First-principles data

- Co2Ni2RuSi10 (R3m), uniaxial [0001] strain of -1.2%: SevenNet-l3i5 (machine-learned potential) elastic strain energy 0.544 meV/atom, σ_uniaxial (tensile > 0) -1.084 GPa
- HgMg4S5 (I-4): PET-OMat-S+D3(BJ) (machine-learned potential) enthalpy of formation -1.24 eV atom⁻¹
- Ge2MoTaZr2 (Pmc21): PET-OMat-S (machine-learned potential) enthalpy of formation -0.64 eV atom⁻¹
- Cr2N5Nb2Ta (P1): PET-OMat-S (machine-learned potential) min. optical phonon freq. at Γ (imag. as negative) 97.25 cm^-1
- dry ice (carbon dioxide), at 2 gigapascals: DFT-LDA (remark: doubtful: the pseudopotential, basis or grid may have caused an error) calculated minimum vertical band gap 7.581 eV
- Pb7Se3Te4 (R-3m), -1.6% uniaxial strain along [0001]: r2SCAN meta-GGA lattice parameter a 4.538 angstrom, lattice constant c 76.06 angstrom, crystal density 8.071 g/cm³, avg. NN distance rNN 3.157 angstrom, minimum distance from Se to its nearest neighbors 3.108 angstrom, d_max from Se to its first coordination shell 3.111 angstrom
- BiI6InK2 (R3): GGA-PBEsol orientationally averaged effective hole mass (harmonic average) 0.161 mₑ
- Hf2HgC (Cmcm): r2SCAN meta-GGA enthalpy of formation -0.75 eV atom⁻¹
- Ti2CrZn (P4/mmm): HSE06 hybrid DFT min. optical phonon freq. at Γ (imag. as negative) 54.50 cm^-1
- hexagonal close-packed aluminum, +1.6% [0001] uniaxial strain, lateral dimensions fixed: DFT-LDA (remark: doubtful: the k-mesh, or the interpolation on it, may be too coarse) elastic strain energy 2.497 meV/atom, σ_uniaxial (tensile > 0) 2.678 GPa
- CoCuFeNi (Pmm2), (001) plane strained biaxially by +3%: CHGNet 0.3.0 (machine-learned potential) atomic volume 11.6 Å³/atom
- CuHg2GaS4 (Ama2): r²SCAN0 calculated energy gap 1.71 eV
- Cu2Nb (Immm): WC calculated energy gap 0.00 eV
- K3P2RbZn (R3m): PET-MAD-S 1.6 (machine-learned potential) enthalpy of formation -0.53 eV atom⁻¹
- BiCoRh2 (I4/mmm), spin spiral, turn angle 120°: DFT-LDA net spin moment 0.00 Bohr magnetons per atom
- Hf3In2 (R-3m): rSCAN atomic volume 21.6 Å³/atom
- CoRh (C2/m): MACE-MPA-0 (machine-learned potential) enthalpy of formation 0.06 eV atom⁻¹
- S6SnV2 (C2/m), magnetic moments reversed on every other (010) plane: r²SCAN+D3(BJ) crystal density 3.861 g/cm³, avg. NN distance rNN 2.387 angstrom
- Ca3In2O6 (I4/mmm): SevenNet-0 (machine-learned potential) atomic volume 15.0 Å³/atom
- Li2MgS4Si (Aem2): GGA-PBEsol atomic volume 20.2 Å³/atom
- Cu5Ni (Cmmm), at 5 gigapascals: HISS calculated energy gap 0.00 eV
- CaReSb2 (P4/nmm): WC (remark: doubtful: it includes the strain energy of another functional's geometry) enthalpy of formation -0.19 eV atom⁻¹
- C18H10Te4 (P-1): r²SCAN+D3(BJ) crystal density 2.945 g/cm³, avg. NN distance rNN 1.286 angstrom, lattice parameter a 7.000 angstrom, b lattice parameter 7.434 angstrom, lattice constant c 8.798 angstrom, mean first-shell distance at the Te site 2.065 angstrom
- NaPb4Ta3O12 (Im-3m), on the lattice of NaBa4Ta3O12: GGA-PBEsol calculated energy gap 2.19 eV
- GePbPt5 (P4/mmm): DFT-LDA incompressibility 213 GPa
- AlGaSb2 (Pmm2): r2SCAN meta-GGA enthalpy of formation -0.24 eV atom⁻¹
- AuCu7 (Fm-3m): OFR2 enthalpy of formation 0.00 eV atom⁻¹
- CsRbCa2P2 (P4mm): HSE06 hybrid DFT calculated minimum vertical band gap 2.578 eV, orientationally averaged effective hole mass (harmonic average) 0.937 mₑ
- Zn4SSe3 (Pc): r2SCAN meta-GGA E − E(Pmn21 ordering) 1.858 meV/atom
- Au2Ge (Fm-3m): HSE06 hybrid DFT calculated energy gap 0.00 eV
- Pd2Ti (I4/mmm): OFR2 average DOS within approximately ±0.2 eV of the Fermi level 0.679 states/eV per atom, average electron speed at the Fermi level 3.296 10⁵ m/s
- FeK2O6Ru (R3m), uniaxial [0001] strain of -0.5%: HSE06 hybrid DFT largest on-site spin moment 1.898 μB